DFT (r2SCAN) run on B2 TiOs in Pm-3m, on the lattice of TiMo finished: phonon-limited resistivity at 300 K = 6 μΩ cm
DFT (PBEsol) run on cubic LuAl2 in Fd-3m, No. 227, with the lattice vectors of YAl2 finished: phonon-limited resistivity at 300 K = 27 μΩ cm